Calculated properties

compound  system  method  remark  result
clean W(110) surface  H2 adsorbed on a full inhibitor layer of CF3COOH (bound by CF3COOH → C2OF3* + O* + ½ H2; 3.4 per nm²), 1.48 nm² cell  r2SCAN+rVV10  -  shortest hydrogen–tungsten distance, from the molecule to the surface 1.90 Å; largest adsorption-induced H–H bond stretch in the molecule 15 %; net molecular charge in the adsorbed state (Bader partitioning) -0.08 e
amorphous HfO2 with 6.7 OH per nm²  reaction Hf(NMe2)4 → HfC8H24N4(H)* (in which the surface's O-H bond parts, with what it took from the surface in brackets; Hf(NMe2)4 = tetrakis(dimethylamido)hafnium) at a full inhibitor layer of butanoic acid (bound by nPrCOOH + OH* → C4H7O2* + H2O; 5.0 per nm²), less one molecule per cell,, 1.19 nm² cell  r2SCAN+rVV10  not checked against measurements; a product has no bond to the surface, and might desorb; one patch of a glass that a learned potential made  reaction energy to the adsorbed products, relative to the separated reactants -0.06 eV